## aqueous ScF₂(H₂O)-OSc(OH)₂(H₂O) + HF reaction (Sc–O cleavage, Sc₂O₃ cluster model), with 3 extra explicit water molecules and 1 M etchant, route where the new group first attaches to the metal
PBE0-D3(BJ)/SMD//B3LYP-D4 results
remark: this method missed its lab check; the change with temperature is unreliable; the metal has fewer neighbors than in many solids, so may react far more easily than its film; the metal may hold too few waters; ωB97M-V's barriers on metals are below measured ones; forms with a further bridge, which can be much lower, were left out
log10 of the Eyring rate per bond in s⁻¹ (80 °C, 1 mol/L of etchant): 7.4

## Si–N bond scission by aqueous HF/H₃PO₄ in the SiN_x model cluster Si(NH₂)(OH)₂-NH₂, with 3 extra water molecules treated explicitly, 1 mol L⁻¹ preassembled etchant, via an associative pathway
PBE0-D3(BJ)/SMD//B3LYP-D4 results
remark: this method missed its lab check; the change with temperature is unreliable; ωB97M-V's Si-N barriers are far below those from measured etch rates
log10 of the Eyring rate per bond in s⁻¹ (80 °C, 1 mol/L of preassociated etchant): 4.2
log10 of the Eyring rate per bond in s⁻¹ (160 °C, 1 mol/L of preassociated etchant): 6.0

## H₃PO₄-assisted reaction of H2O with SiH₂(SiH₃)-H (Si cluster model) that breaks the Si–H bond in aqueous solution, direct mechanism with no adduct intermediate, 3 additional explicit waters, etchant concentration 1 mol/L
ωB97M-V/C-PCM//B3LYP-D4 results
remark: this method missed its lab check; the change with temperature is unreliable
log10 of the Eyring rate per bond in s⁻¹ (80 °C, 1 mol/L of etchant): -10.4
log10 of the Eyring rate per bond in s⁻¹ (160 °C, 1 mol/L of etchant): -7.8

## aqueous-phase scission of the titanium–oxygen bond in Ti(OH)₂F-OTi(OH)₃ (a molecular model for TiO₂) by the HF₂⁻ ion, with 3 extra explicit water molecules and 1 M etchant, route where the new group first attaches to the metal
r²SCAN-D4/SMD//B3LYP-D4 results
remark: this method missed its lab check; the change with temperature is unreliable; the metal has fewer neighbors than in many solids, so may react far more easily than its film; the metal may hold too few waters; ωB97M-V's barriers on metals are below measured ones; forms with a further bridge, which can be much lower, were left out
log10 of the Eyring rate per bond in s⁻¹ (80 °C, 1 mol/L of etchant): 4.1

## aqueous Ga(OH)₂(H₂O)-NHGa(OH)₂(H₂O) + HF + H₃O⁺ reaction (Ga–N cleavage, GaN cluster model), 3 more waters included explicitly, 1 mol dm⁻³ etchant with its components already associated, metal first takes up the new ligand
PBE0-D3(BJ)/SMD//B3LYP-D4 results
remark: this method missed its lab check; the change with temperature is unreliable; rough, as its top isn't a saddle; the metal has fewer neighbors than in many solids, so may react far more easily than its film; the metal may hold too few waters; ωB97M-V's barriers on metals are below measured ones; forms with a further bridge, which can be much lower, were left out
log10 of the Eyring rate per bond in s⁻¹ (80 °C, 1 mol/L of preassociated etchant): 3.5

## aqueous-phase scission of the aluminum–nitrogen bond in Al(NH₂)₂(NH₃)-NHAl(NH₂)₂(NH₃) (a molecular model for AlN) by the HF₂⁻ ion, with 3 extra explicit water molecules and 1 M etchant, route where the new group first attaches to the metal
ωB97M-V/C-PCM//B3LYP-D4 results
remark: this method missed its lab check; the change with temperature is unreliable; the metal has fewer neighbors than in many solids, so may react far more easily than its film; the metal may hold too few waters; ωB97M-V's barriers on metals are below measured ones; forms with a further bridge, which can be much lower, were left out
log10 of the Eyring rate per bond in s⁻¹ (80 °C, 1 mol/L of etchant): 6.2

## hydrolysis of the Al–P bond in the AlP cluster model Al(OH)₂(H₂O)-PH₂ by H2O in aqueous solution, hydrolyzed in pure water, 3 more waters included explicitly
r²SCAN-D4/SMD//B3LYP-D4 results
remark: this method missed its lab check; the change with temperature is unreliable; the metal has fewer neighbors than in many solids, so may react far more easily than its film; the metal may hold too few waters; ωB97M-V's barriers on metals are below measured ones
log10 of the Eyring rate per bond in s⁻¹ (80 °C, in pure water): 5.8
log10 of the Eyring rate per bond in s⁻¹ (160 °C, in pure water): 7.0

## NH₃-assisted hydrolysis of the Si–Ge bond in the SiGe cluster model Si(OH)₃-GeH₃ in aqueous solution, 3 additional explicit H₂O, etchant at 1 mol L⁻¹, associative reaction path
LC-ωPBE-D3(BJ)/SMD//B3LYP-D4 results
remark: this method missed its lab check; the change with temperature is unreliable; ωB97M-V's barriers for Ge and SiGe are far above those from measured etch rates
log10 of the Eyring rate per bond in s⁻¹ (80 °C, 1 mol/L of etchant): 2.0

## aqueous cleavage of the Si-O bond of Si(CH3)2-O in the ring Si(CH3)2O(SiH2O) (a cluster model of a low-k organosilicate) by water, associative route in pure H₂O, 3 explicit waters in addition to the reactants
LC-ωPBE-D3(BJ)/SMD//B3LYP-D4 results
remark: this method missed its lab check; the change with temperature is unreliable
log10 of the Eyring rate per bond in s⁻¹ (80 °C, in pure water): 3.2
log10 of the Eyring rate per bond in s⁻¹ (160 °C, in pure water): 3.4

## aqueous cleavage of the Si-H bond of Si(OSiH3)3-H (a cluster model of silicon's native oxide) by water (helped by ethylenediamine), 3 additional explicit H₂O, etchant at 1 mol L⁻¹, associative reaction path
r²SCAN-D4/SMD//B3LYP-D4 results
remark: this method missed its lab check; the change with temperature is unreliable
log10 of the Eyring rate per bond in s⁻¹ (80 °C, 1 mol/L of etchant): 3.3

## reaction Si(SiH₃)F₂-SiH₃ + OH⁻ (Si-Si cleavage, aqueous, Si cluster model), 1 extra explicit H2O, 1 M etchant, associative mechanism
PBE0-D3(BJ)/SMD//B3LYP-D4 results
remark: this method missed its lab check; the change with temperature is unreliable; with so few waters the barrier may be far off
log10 of the Eyring rate per bond in s⁻¹ (80 °C, 1 mol/L of etchant): 7.1

## wet-chemical oxidation of the Si-C bond in a SiOCH low-k dielectric (Si(OH)F₂-CH₃ cluster) by aqueous H₂SO₅, +3 explicit H2O, [preassociated etchant] = 1 M, stepwise oxidation
ωB97M-V/C-PCM//B3LYP-D4 results
remark: this method missed its lab check; the change with temperature is unreliable; B3LYP-D4 and ωB97M-V disagree, so the saddle may be misplaced; probably too high, as this functional overestimates saddles with a long O-O bond
log10 of the Eyring rate per bond in s⁻¹ (80 °C, 1 mol/L of preassociated etchant): -12.4
log10 of the Eyring rate per bond in s⁻¹ (130 °C, 1 mol/L of preassociated etchant): -10.4

## aqueous cleavage of the Si-H bond of SiH-H on an edge of a ten-atom cage cut from silicon and capped with H, as on a (100) face (a cluster model of silicon) by F⁻ with NH4⁺, 3 additional explicit water molecules, 1 M preassociated etchant, direct pathway without adduct formation
r²SCAN-D4/SMD//B3LYP-D4 results
remark: this method missed its lab check; the change with temperature is unreliable; a lower path may exist
log10 of the Eyring rate per bond in s⁻¹ (80 °C, 1 mol/L of preassociated etchant): -1.2

## Si-Si bond oxidation by H₂O₂ with F⁻ ions in aqueous solution, SiH₂F-SiH₃ cluster model of silicon, +3 explicit H2O, [preassociated etchant] = 1 M, stepwise oxidation
LC-ωPBE-D3(BJ)/SMD//B3LYP-D4 results
remark: this method missed its lab check; the change with temperature is unreliable
log10 of the Eyring rate per bond in s⁻¹ (80 °C, 1 mol/L of preassociated etchant): 0.9

## aqueous hydrolysis of the Si–O bond in the Ga silicate model cluster Si(OH)₃-OGa(OH)₂(H₂O) with the assistance of H₃PO₄, 3 additional explicit H₂O, etchant at 1 mol L⁻¹, associative reaction path
r²SCAN-D4/SMD//B3LYP-D4 results
remark: this method missed its lab check; the change with temperature is unreliable; B3LYP-D4 and ωB97M-V disagree, so the saddle may be misplaced; the metal has fewer neighbors than in many solids, so may react far more easily than its film; the metal may hold too few waters; forms with a further bridge, which can be much lower, were left out
log10 of the Eyring rate per bond in s⁻¹ (80 °C, 1 mol/L of etchant): 3.4
log10 of the Eyring rate per bond in s⁻¹ (160 °C, 1 mol/L of etchant): 5.0

## aqueous-phase scission of the silicon–nitrogen bond in SiF₃-NHSi(CH₃)₃ (a molecular model for SiCN) by the OH⁻ ion, 3 additional explicit H₂O, etchant at 1 mol L⁻¹, associative reaction path
LC-ωPBE-D3(BJ)/SMD//B3LYP-D4 results
remark: this method missed its lab check; the change with temperature is unreliable; another path, with a much lower barrier, may be taken instead; ωB97M-V's Si-N barriers are far below those from measured etch rates
log10 of the Eyring rate per bond in s⁻¹ (80 °C, 1 mol/L of etchant): 5.7